formula & space group & system & method & remark & result \\
\hline
Au4Cu4In & I4/m & - & HSE06 & doubtful: it includes the strain energy of another functional's geometry & ΔE$_f$ -0.1 eV atom⁻¹ \\
monoclinic HfS$_3$ (hafnium trisulfide) & #11 & bismuth atom occupying a hafnium lattice site, sublattice concentration 1/8 & r²SCAN+rVV10 & - & unit-cell edge length a 5.137 Å; b 3.653 Å; c-axis lattice parameter 9.105 Å; ⟨d$_{NN}$⟩ (dopant site, 8-fold coordination) 2.866 Å; volume change per atom 3.609 % \\
RbHI2 & I4/mcm & - & WC & - & theoretical band gap 3.7 eV \\
monoclinic Cu$_2$HfS$_2$Se(0 0 1) surface & #12 & 13.3 Å thick & r²SCAN+SOC & - & E$_{vac}$ − E$_{VBM}$ 4.6 eV \\
cubic AuNiSb(1 1 0) surface & #216 & 6.4 Å thick & r²SCAN & doubtful & electronic density of states near the Fermi level (within about 0.2 eV) 0.541 states/eV per atom \\
hexagonal Y$_3$Pd$_3$Ag$_2$ & #193 & neutral antisite yttrium on the palladium sublattice, 32-atom supercell, referenced to the pure elements & HSE06 & doubtful: it includes the strain energy of another functional's geometry & formation energy 2.4 eV \\
Ca3Zn4 & Immm & (010) surface, 4.4 Å film & TM & - & theoretical band gap 0.0 eV \\
tetragonal TaWGe$_2$Si$_2$ & #123 & - & SevenNet-l3i5 (machine-learned potential) & without LO-TO splitting & highest optical phonon frequency at Γ 463 cm⁻¹ \\
monoclinic Cu$_2$HfSSe$_2$ & #12 & - & r²SCAN+D3(BJ) & doubtful: it includes the strain energy of another functional's geometry & ΔE$_f$ -0.9 eV atom⁻¹ \\
monoclinic Mg$_2$Au$_2$Ag$_3$(0 0 1) surface & #12 & 12.9 Å thick & r²SCAN & - & electronic density of states near the Fermi level (within about 0.2 eV) 0.347 states/eV per atom \\
tetragonal Mg$_2$Rh$_5$GaB$_2$ & #127 & lead atom occupying a gallium lattice site, sublattice concentration 1/4 & r²SCAN & - & substitution energy 2.2 eV \\
HfNiSi2 & P4/nmm & - & LDA & doubtful: it includes the strain energy of another functional's geometry & ΔE$_f$ -0.7 eV atom⁻¹ \\
triclinic MnAsSeS$_3$ & #2 & - & LDA & doubtful: it includes the strain energy of another functional's geometry & ΔE$_f$ -0.4 eV atom⁻¹ \\
orthorhombic AgCu$_2$AsSe$_4$ & #42 & - & r²SCAN & - & unit-cell edge length a 8.208 Å; b 8.210 Å; c-axis lattice parameter 10.81 Å; crystal density 5.706 g/cm³; average nearest-neighbour interatomic distance 2.430 Å; average nearest-neighbor distance around As (CN = 4) 2.412 Å \\
hexagonal TiNbMo$_2$N$_4$(11$\bar{2}$0) surface & #187 & 5.7 Å thick & BEEF-vdW & - & work function 3.9 eV \\
cubic TaPtAl & #216 & - & r²SCAN & - & G$_{Hill}$ 88.40 GPa; Young's modulus (Voigt–Reuss–Hill average) 229.6 GPa; elastic stiffness c11 279.8 GPa; elastic stiffness c12 144.9 GPa; elastic stiffness c44 106.0 GPa; VRH Poisson's ratio 0.298 \\
tetragonal NaTlO$_2$ & #141 & - & LDA & - & theoretical E$_g$ (direct) 1.399 eV \\
tetragonal LaZnSi & #119 & neutral lanthanum monovacancy (next to 8 Si and 4 Zn), calculated in a cell of 30 atoms & r²SCAN & - & electronic density of states near the Fermi level (within about 0.4 eV) 0.496 states/eV per atom \\
tetragonal zirconia & - & palladium atom occupying a zirconium lattice site, sublattice concentration 1/16 & r²SCAN & - & substitution energy 10.9 eV \\
orthorhombic NbVO$_4$ & #26 & - & SevenNet-l3i5 (machine-learned potential) & doubtful: the cell and its end members may not have kept one structure & mixing energy relative to VO$_2$ and NbO$_2$ in the Pnma structure -157.6 meV per atom \\
tetragonal Mn$_2$Fe$_3$Pd$_3$Ni$_2$(1 1 0) surface & #99 & 5.7 Å thick & HSE06 & not the ground state & work function 4.3 eV \\
tetragonal Cs$_2$LiAgBr$_3$Cl & #99 & - & PBEsol & - & G$_{Hill}$ 5.51 GPa; Young's modulus (Voigt–Reuss–Hill average) 15.01 GPa; elastic stiffness c11 24.56 GPa; elastic stiffness c12 21.90 GPa; elastic stiffness c13 8.31 GPa; elastic stiffness c33 35.87 GPa \\
InAl4As3Sb2 & C2 & - & HSE06 & - & unit-cell edge length a 13.22 Å; b 5.944 Å; c-axis lattice parameter 9.386 Å; crystal density 4.376 g/cm³; average nearest-neighbour interatomic distance 2.523 Å; lattice parameter β (conventional cell) 134.7 degrees \\
monoclinic RhAsP & #4 & - & r²SCAN & - & unit-cell edge length a 5.932 Å; b 5.954 Å; c-axis lattice parameter 6.024 Å; crystal density 7.106 g/cm³; average nearest-neighbour interatomic distance 2.330 Å; lattice parameter β (conventional cell) 113.5 degrees \\